Simulation summary

Crystal  Case  Theory  Remark  Initial-state Ga 1s core-level shift (CLS) from the mean Ga binding energy in the defect-free film [eV]  Initial-state Ga 1s core-level shift (CLS) from the same atom's binding energy in the pristine structure [eV]
a-InGaZnO$_{4}$  Ga atom (bonded to 5 O; 3.00 Å from the defect) at interstitial H (charge -1; as H on metal; nearest metals Zn at 1.7 Å, In at 2.1 Å, Zn at 2.9 Å, Ga at 3.0 Å and In at 3.2 Å)  DFT-r2SCAN  not checked against measurements; a learned potential made the glass; usually not the lowest form at this charge; includes a lasting rearrangement of the glass; without the cell's charged background, about 0.2 eV higher per unit of positive charge; with the core hole its sign may differ  -0.18  0.15